r²SCAN run on Cu2HgSiSeS3 (Cm) (remark: signs depend on the cell's orientation) finished: piezoelectric coefficient e11 = -0.05 C m⁻², piezoelectric coefficient e12 = -0.02 C m⁻², piezoelectric coefficient e13 = -0.04 C m⁻², piezoelectric coefficient e15 = 0.49 C m⁻², piezoelectric coefficient e24 = -0.62 C m⁻², piezoelectric coefficient e26 = 0.00 C m⁻²
r²SCAN run on Ba8Bi4O17 (P1) (remark: signs depend on the cell's orientation) finished: piezoelectric coefficient e21 = -0.10 C m⁻², piezoelectric coefficient e22 = 0.02 C m⁻², piezoelectric coefficient e23 = -0.02 C m⁻², piezoelectric coefficient e24 = 0.01 C m⁻², piezoelectric coefficient e25 = -0.06 C m⁻², piezoelectric coefficient e26 = 0.20 C m⁻²